Calculated properties

a symmetry test for piezoelectricity run on NiV2Te2O10 [P-1, no. 2] finished: max. harvester FoM e31,f²/ε = 0.0 GPa, hydrostatic piezoelectric coefficient dh = 0.0 pC/N, largest shear piezoelectric strain constant = 0.0 pC/N, maximum thickness-shear electromechanical coupling coefficient k² = 0.0 %